Formula	Symmetry	System	Functional	Remark	Result
Ti5CuSb3	P63/mcm	Nb substituting for Ti (8-fold site), 1 in 20	hybrid DFT (HSE06)	-	near-Fermi-level density of states (DOS, window half-width ≈ 0.4 eV) 0.453 states/eV per atom
Pt6PdSn	P4/mmm	-	DFT (r2SCAN)	-	near-Fermi-level density of states (DOS, window half-width ≈ 0.4 eV) 0.934 states/eV per atom
Pt2AuZn7	P3m1	-	r2SCAN-L	-	near-Fermi-level density of states (DOS, window half-width ≈ 0.4 eV) 0.300 states/eV per atom
B2 ruthenium aluminide	Pm-3m	substitutional Y on the Ru site, 1/16 substitution	DFT (LDA)	-	near-Fermi-level density of states (DOS, window half-width ≈ 0.4 eV) 0.769 states/eV per atom
Ti2Ni3CuAl2	P3m1	substitutional Co on the Ni site (next to 3 Al, 1 Cu, 3 Ni and 4 Ti), 1/12 substitution	DFT (PBEsol)	-	near-Fermi-level density of states (DOS, window half-width ≈ 0.4 eV) 0.616 states/eV per atom
A15 Mo3Ge	Pm-3n	Sb substituting for Ge, 1 in 8	optPBE-vdW	-	near-Fermi-level density of states (DOS, window half-width ≈ 0.4 eV) 0.545 states/eV per atom
NaPdTl2F6	I4/mmm	neutral interstitial Pd, 30-site supercell	hybrid DFT (HSE06)	-	near-Fermi-level density of states (DOS, window half-width ≈ 0.4 eV) 0.183 states/eV per atom
V4NiGaC2	P-6m2	Sn substituting for Ga, 1 in 4	DFT (PBEsol)	-	near-Fermi-level density of states (DOS, window half-width ≈ 0.4 eV) 0.640 states/eV per atom
Ni2AgIn3	Cmmm	-	r2SCAN+rVV10	-	near-Fermi-level density of states (DOS, window half-width ≈ 0.4 eV) 0.435 states/eV per atom
Ca2Ir3O8	R-3m	-	DFT (PBEsol)	-	near-Fermi-level density of states (DOS, window half-width ≈ 0.4 eV) 0.546 states/eV per atom
Ti6GaSn2	P31m	neutral C interstitial, 27-atom cell	DFT (r2SCAN)	-	near-Fermi-level density of states (DOS, window half-width ≈ 0.4 eV) 0.807 states/eV per atom
MnAu4Al2	I4/mmm	neutral Al monovacancy, 28-site supercell	DFT (r2SCAN)	-	near-Fermi-level density of states (DOS, window half-width ≈ 0.4 eV) 0.392 states/eV per atom; electron spin polarization in an energy window around EF 0.59 %; largest local magnetic moment (spin contribution) 3.964 μ_B
TiTaIr2Co4	Pmm2	neutral Co monovacancy (site 2 of 4), 32-site supercell	mBEEF	-	near-Fermi-level density of states (DOS, window half-width ≈ 0.4 eV) 0.594 states/eV per atom; electron spin polarization in an energy window around EF -46.79 %; total magnetization of the cell 16.21 μ_B; largest local magnetic moment (spin contribution) 1.405 μ_B
Na2AgPbCl6	R3	Mg substituting for Na (site 1 of 2), 1 in 8	hybrid DFT (HSE06)	-	near-Fermi-level density of states (DOS, window half-width ≈ 0.4 eV) 0.223 states/eV per atom
Pt2Se3	C2/m	neutral interstitial Se, 30-site supercell	rev-vdW-DF2	-	near-Fermi-level density of states (DOS, window half-width ≈ 0.4 eV) 0.309 states/eV per atom
PtAu7	Fm-3m	neutral Au monovacancy (next to 10 Au and 2 Pt), 32-site supercell	hybrid DFT (HSE06)	-	near-Fermi-level density of states (DOS, window half-width ≈ 0.4 eV) 0.225 states/eV per atom
MgPtAs	F-43m	neutral As-on-Pt antisite defect, 48-site supercell	DFT (r2SCAN)	doubtful	near-Fermi-level density of states (DOS, window half-width ≈ 0.4 eV) 0.347 states/eV per atom
Ti3NbC2N2	R3m	substitutional P on the C site (next to 6 Ti), 1/8 substitution	BEEF-vdW	-	near-Fermi-level density of states (DOS, window half-width ≈ 0.4 eV) 0.386 states/eV per atom
hexagonal PtSn	-	substitutional Hf on the Sn site, 1/16 substitution	rev-vdW-DF2	-	near-Fermi-level density of states (DOS, window half-width ≈ 0.4 eV) 0.361 states/eV per atom
TiNbMo6	Amm2	-	r2SCAN+SOC	-	near-Fermi-level density of states (DOS, window half-width ≈ 0.4 eV) 0.615 states/eV per atom
TaPt12In3	P4/mmm	substitutional Ge on the In site (site 1 of 2), 1/6 substitution	BEEF-vdW	-	near-Fermi-level density of states (DOS, window half-width ≈ 0.4 eV) 0.457 states/eV per atom
MgPt3	Cmmm	-	DFT (PBEsol)	-	near-Fermi-level density of states (DOS, window half-width ≈ 0.4 eV) 0.654 states/eV per atom
YPt2Cu	P4/mmm	neutral Y-on-Pt antisite defect, 32-site supercell	DFT (PBEsol)	-	near-Fermi-level density of states (DOS, window half-width ≈ 0.4 eV) 0.292 states/eV per atom
IrNi2	I4/mmm	substitutional Pt on the Ir site, 5.88% Pt doping	DFT (PBEsol)	-	near-Fermi-level density of states (DOS, window half-width ≈ 0.4 eV) 1.704 states/eV per atom
Mg3Ag2Ga9	C2/m	substitutional Cu on the Ag site, 1/4 substitution	r2SCAN+SOC	-	near-Fermi-level density of states (DOS, window half-width ≈ 0.4 eV) 0.262 states/eV per atom
PtPS	P2_13	-	TM	-	near-Fermi-level density of states (DOS, window half-width ≈ 0.4 eV) 0.487 states/eV per atom
TaW2MoGe8	Pm	neutral Ge monovacancy (site 5 of 8), 24-site supercell	v2-sregTM	-	near-Fermi-level density of states (DOS, window half-width ≈ 0.4 eV) 0.353 states/eV per atom
In2Au2Sn3	I4mm	substitutional Ag on the In site (12-fold site), 1/10 substitution	optB88-vdW	-	near-Fermi-level density of states (DOS, window half-width ≈ 0.4 eV) 0.397 states/eV per atom
Ge5Si2C9	Pm	substitutional Li on the Si site (next to 1 C), 25% Li doping	optB88-vdW	-	near-Fermi-level density of states (DOS, window half-width ≈ 0.4 eV) 0.154 states/eV per atom
SrAuAl	Pnma	-	r2SCAN+rVV10	-	near-Fermi-level density of states (DOS, window half-width ≈ 0.4 eV) 0.435 states/eV per atom
La6ZnBi2	P-62m	-	DFT (r2SCAN)	-	near-Fermi-level density of states (DOS, window half-width ≈ 0.4 eV) 1.264 states/eV per atom
Rb2TcCl6	Fm-3m	neutral Cl vacancy, 36-atom cell	DFT (r2SCAN)	-	near-Fermi-level density of states (DOS, window half-width ≈ 0.4 eV) 0.891 states/eV per atom